DFT results

| Compound | Space group | System | Functional | Result |
|---|---|---|---|---|
| PbSc2ZrO6 | No. 155 | - | DFT (PBE) | calculated direct band gap 2.348 eV |
| HfTaN2 | Amm2 | +2% uniaxial strain along [001] | DFT (PBEsol) | N(E) within ~0.4 eV of EF 0.318 states/eV per atom; elastic strain energy 6.521 meV atom⁻¹; uniaxial stress (tension positive) 9.511 GPa |
| MgHg3Ge2Se8 | No. 5 | (001) in-plane biaxial strain of -0.8% | PBEsol+D3(BJ) | conduction-band effective mass 0.05 m₀ |
| CuFe | No. 187 | - | EAM (force field) | cell volume per atom 12 A^3/atom |